| Compound | Space group | Functional | Remark | Result |
|---|---|---|---|---|
| cubic ZnAgSr$_{2}$ | Fm$\bar{3}$m, no. 225 | DFT-r2SCAN | - | mean Bader charge (Sr) 1.26 e; mean Bader charge (Ag) -1.36 e; mean Bader charge (Zn) -1.15 e |
| Y6CuBr10 | P-1 | r²SCAN+rVV10 | - | resistivity times mean free path along worst axis 108 ×10⁻¹⁶ Ω m² |
| orthorhombic CdTiO$_{3}$ (cadmium metatitanate) | Pna2$_{1}$, no. 33 | r²SCAN shifted to the HSE06 gap | - | onset of direct absorption at 1 per μm 4.15 eV; calculated onset above band gap 0.17 eV; onset of direct absorption at 10 per μm 4.33 eV; direct absorption at 589 nm 0.00 per μm; efficiency of an ideal solar cell 0.5 μm thick by direct absorption 0.0 % |
| monoclinic Np$_{2}$CeK$_{3}$Se$_{6}$ | C2/m, no. 12 | DFT-HSE06 | - | calculated band gap 1.66 eV |
| KCaCoCl5 | C2/c | DFT-HSE06 | - | calculated band gap 4.83 eV |
| monoclinic PuSc$_{2}$I$_{6}$ | C2/m, no. 12 | r²SCAN+rVV10 | - | nearest neighbours (Sc–I) 2.89 Å; nearest neighbours (Pu–I) 3.14 Å |
| tetragonal Al$_{2}$Y$_{5}$Sb | I4/mcm, no. 140 | DFT-r2SCAN | - | formation energy -0.61 eV per atom |
| rutile tantalum(IV) oxide | - | DFT-r2SCAN | metallic, and in good metals electrons carry most of the heat | bulk over shear modulus 2.40; longitudinal sound speed 6.51 km/s; transverse sound speed 3.37 km/s; mean sound speed 3.77 km/s; Debye temperature 495 K; minimum lattice thermal conductivity 1.4 W/(m K) |
| Ni3CuGe2 | Imma | DFT-r2SCAN | - | electrons per atom (filled shells, Ge 4p) 3.1; band centre from the Fermi level (filled shells, Ge 4p) -4.93 eV |
| orthorhombic CuRh$_{3}$Ba$_{4}$ | Pmm2, no. 25 | DFT-r2SCAN | - | mean field temperature 124 K; Curie Weiss temperature 123 K |
| orthorhombic Zn$_{3}$Cu$_{2}$Ti$_{3}$ | Immm, no. 71 | DFT-r2SCAN | - | field gradient Vzz (Cu) 0.75 ×10²¹ V/m²; field gradient's asymmetry (Cu) 0.65; quadrupole coupling size (Cu) 3.97 MHz; highest NQR line (Cu) 2.12 MHz |
| orthorhombic Al$_{4}$CuLa$_{3}$ | Pmmn, no. 59 | DFT-r2SCAN | - | electrons per atom (filled shells, Al 3p) 2.2; band centre from the Fermi level (filled shells, Al 3p) -2.14 eV |